{"compound": "β-Ga₂O₃", "system": "Ca-Li pair (Ca_Ga–Li_Ga), charge -2, spin 1/2, on the Ga site with 4 O at a mean 1.84 Å and the Ga site with 6 O at a mean 2.00 Å, about C1 symmetry, nucleus: Ga with 4 O at 1.78 to 1.89 Å, 3.01 Å from the atom with the most spin", "method": "DFT-HSE06", "remark": "the sign means little, as η is near 1", "⁶⁹Ga quadrupolar coupling constant CQ [MHz]": 25.5, "ηQ": 0.93}